- tetragonal Na6CeO5 in I4mm, tetragonal: r2SCAN average volume per atom 14 Å3/atom